Within DFT-r2SCAN, Ca3PtIn3Ge2 in P-62m is found to have a G of 44.8 GPa, an E-modulus of 110 GPa, a lateral contraction ratio ν of 0.23, a crystal density of 6.49 g/cm^3, a bulk modulus of 66.5 GPa and an elastic anisotropy index Aᵁ of 0.22.
ZrAgZn11 in C2/m, #12 was studied in DFT-r2SCAN, where its G equals 60.6 GPa, its E-modulus equals 153 GPa, its lateral contraction ratio ν equals 0.26, its crystal density equals 7.85 g/cm^3, its bulk modulus equals 107 GPa and its elastic anisotropy index Aᵁ equals 0.25.
Within r²SCAN+rVV10, C10H19NO6 in P1, #1 is found to have a G of 8.9 GPa, an E-modulus of 23.0 GPa, a lateral contraction ratio ν of 0.29, a crystal density of 1.54 g/cm^3, a bulk modulus of 16.2 GPa and an elastic anisotropy index Aᵁ of 2.5.
Y4PtTe2Se in P2/m, #10 was studied in r²SCAN+rVV10, where its G equals 36.0 GPa, its E-modulus equals 91.5 GPa, its lateral contraction ratio ν equals 0.27, its crystal density equals 6.83 g/cm^3, its bulk modulus equals 66.5 GPa and its elastic anisotropy index Aᵁ equals 0.89.
Pd6As in P4/mmm, #123 was studied in DFT-r2SCAN, where its G equals 50.8 GPa, its E-modulus equals 139 GPa, its lateral contraction ratio ν equals 0.36, its crystal density equals 10.8 g/cm^3, its bulk modulus equals 169 GPa and its elastic anisotropy index Aᵁ equals 0.41.
Within DFT-r2SCAN, Mg4Pt2Ag3 in C2/m, #12 is found to have a G of 21.8 GPa, an E-modulus of 60.7 GPa, a lateral contraction ratio ν of 0.39, a crystal density of 8.92 g/cm^3, a bulk modulus of 95.2 GPa and an elastic anisotropy index Aᵁ of 40.
Within r²SCAN+rVV10, Ba3LaS4 in P2/c is found to have a G of 30.6 GPa, an E-modulus of 77.4 GPa, a lateral contraction ratio ν of 0.27, a crystal density of 4.65 g/cm^3, a bulk modulus of 55.2 GPa and an elastic anisotropy index Aᵁ of 1.3.
Sr3In2Ga3 in Cmcm, #63 was studied in DFT-r2SCAN, where its G equals 29.8 GPa, its E-modulus equals 71.9 GPa, its lateral contraction ratio ν equals 0.21, its crystal density equals 5.27 g/cm^3, its bulk modulus equals 40.9 GPa and its elastic anisotropy index Aᵁ equals 0.12.
ThCuPO in P4/nmm, #129 was studied in DFT-r2SCAN, where its G equals 80.5 GPa, its E-modulus equals 204 GPa, its lateral contraction ratio ν equals 0.27, its crystal density equals 9.04 g/cm^3, its bulk modulus equals 144 GPa and its elastic anisotropy index Aᵁ equals 0.24.
Within DFT-r2SCAN, Ba2Cu3MgF14 in P-1, #2 is found to have a G of 26.7 GPa, an E-modulus of 71.0 GPa, a lateral contraction ratio ν of 0.33, a crystal density of 4.96 g/cm^3, a bulk modulus of 66.1 GPa and an elastic anisotropy index Aᵁ of 1.0.
AuSbS2 in P-1, #2 was studied in r²SCAN+rVV10, where its G equals 10.5 GPa, its E-modulus equals 27.8 GPa, its lateral contraction ratio ν equals 0.33, its crystal density equals 6.23 g/cm^3, its bulk modulus equals 17.1 GPa and its elastic anisotropy index Aᵁ equals 13.
Within r²SCAN+rVV10, C14H16CuN8O10 in P-1, #2 is found to have a G of 12.0 GPa, an E-modulus of 31.5 GPa, a lateral contraction ratio ν of 0.31, a crystal density of 1.92 g/cm^3, a bulk modulus of 21.2 GPa and an elastic anisotropy index Aᵁ of 7.0.
Within DFT-r2SCAN, SrMg2Pt3 in P6/mmm, #191 is found to have a G of 50.4 GPa, an E-modulus of 130 GPa, a lateral contraction ratio ν of 0.29, a crystal density of 10.3 g/cm^3, a bulk modulus of 104 GPa and an elastic anisotropy index Aᵁ of 0.08.
LaYAgAl in P4mm, #99 was studied in DFT-r2SCAN, where its G equals 27.6 GPa, its E-modulus equals 71.7 GPa, its lateral contraction ratio ν equals 0.30, its crystal density equals 5.88 g/cm^3, its bulk modulus equals 58.2 GPa and its elastic anisotropy index Aᵁ equals 0.75.
ordered Mg0.5Cd0.5S in R3m, #160 was studied in DFT-r2SCAN, where its G equals 18.9 GPa, its E-modulus equals 51.2 GPa, its lateral contraction ratio ν equals 0.36, its crystal density equals 3.47 g/cm^3, its bulk modulus equals 59.8 GPa and its elastic anisotropy index Aᵁ equals 1.3.
PdF2-type NiF2 in Pa-3 was studied in r²SCAN+U, where its G equals 62.0 GPa, its E-modulus equals 162 GPa, its lateral contraction ratio ν equals 0.31, its crystal density equals 5.28 g/cm^3, its bulk modulus equals 140 GPa and its elastic anisotropy index Aᵁ equals 0.05. Experimentally, NiF2 (P42/mnm) has a shear modulus of 45.9 GPa, a density of 4.7 g/cm³ (298 K) and a bulk modulus of 119.75 GPa (298 K, isothermal). Experimentally, NiF2 (rutile, P42/mnm) has a Poisson's ratio of 0.331 (300 K, Hill average from single-crystal elastic constants, ultrasonic pulse).
Within r²SCAN+rVV10, Zn3BeTe4 in P-43m, #215 is found to have a G of 28.4 GPa, an E-modulus of 72.6 GPa, a lateral contraction ratio ν of 0.28, a crystal density of 5.58 g/cm^3, a bulk modulus of 54.1 GPa and an elastic anisotropy index Aᵁ of 0.59.
Within DFT-r2SCAN, La2Pd6As in R-3m, #166 is found to have a G of 31.1 GPa, an E-modulus of 85.9 GPa, a lateral contraction ratio ν of 0.38, a crystal density of 9.57 g/cm^3, a bulk modulus of 120 GPa and an elastic anisotropy index Aᵁ of 0.03.
NbVSi4 in P2, #3 was studied in DFT-r2SCAN, where its G equals 153 GPa, its E-modulus equals 358 GPa, its lateral contraction ratio ν equals 0.17, its crystal density equals 5.21 g/cm^3, its bulk modulus equals 183 GPa and its elastic anisotropy index Aᵁ equals 0.06.
La4Zn2O in I4/mmm, #139 was studied in DFT-r2SCAN, where its G equals 22.4 GPa, its E-modulus equals 59.5 GPa, its lateral contraction ratio ν equals 0.33, its crystal density equals 6.18 g/cm^3, its bulk modulus equals 57.8 GPa and its elastic anisotropy index Aᵁ equals 0.88.
Y2RhPd3Ga4 in P-4m2, #115 was studied in DFT-r2SCAN, where its G equals 24.4 GPa, its E-modulus equals 68.7 GPa, its lateral contraction ratio ν equals 0.41, its crystal density equals 8.06 g/cm^3, its bulk modulus equals 125 GPa and its elastic anisotropy index Aᵁ equals 2.2.
Within r²SCAN+U, CaNiPt3O8 in R-3m, #166 is found to have a G of 47.0 GPa, an E-modulus of 119 GPa, a lateral contraction ratio ν of 0.27, a crystal density of 7.54 g/cm^3, a bulk modulus of 70.9 GPa and an elastic anisotropy index Aᵁ of 2.3.
C27H34N6RuSi3 in R3, #146 was studied in r²SCAN+rVV10, where its G equals 3.8 GPa, its E-modulus equals 9.9 GPa, its lateral contraction ratio ν equals 0.32, its crystal density equals 1.45 g/cm^3, its bulk modulus equals 9.2 GPa and its elastic anisotropy index Aᵁ equals 2.4.
Within DFT-r2SCAN, Sr2ZnMnO2S2 in P3m1 is found to have a G of 31.4 GPa, an E-modulus of 81.6 GPa, a lateral contraction ratio ν of 0.30, a crystal density of 4.17 g/cm^3, a bulk modulus of 67.2 GPa and an elastic anisotropy index Aᵁ of 0.12.